Simulation summary

formula; case; method; remark; trap energy E_T − E_V for the 0/-1 transition, with respect to the In0.5Ga0.5As valence band [eV]; trap energy E_T − E_V for the 0/-2 transition, with respect to the In0.5Ga0.5As valence band [eV]
DB_As + Cl (As back-bonded to 2 Ga and 1 In) near the Al2O3/In0.5Ga0.5As(110) interface; lower In0.5Ga0.5As (110) face against Al2O3, interface 2, 1.0 Å into In0.5Ga0.5As; HISS; "one site in one model; one charge is only metastable; a lower structure may be missing; the passivant also bonds to other atoms; the passivant doesn't stay bonded at the defect; the defect moves or rebonds away from this site; a nearby site is lower; a lower state of another sort isn't counted; the same calculation in HSE06 missed its lab check"; 1.14; 1.12